| Compound | Space group | System | Method | Remark | Result |
|---|---|---|---|---|---|
| substitutional B at the Ni site 1.4 Å below the Al-terminated NiAl(100) surface | - | B does not stay on-site when relaxed | BEEF-vdW on rescaled rev-vdW-DF2 geometries | the same calculation in rev-vdW-DF2 missed its lab check on pure metals | ΔE_seg (this site minus the equivalent site at 4.3 Å depth) -1.67 eV |
| Re | P63/mmc | Mg on Re's site at the I2 stacking fault on (0001) | PBEsol on r2SCAN geometries | not checked against measurements | segregation energy at the site closest to the fault plane (negative = bound) -0.165 eV |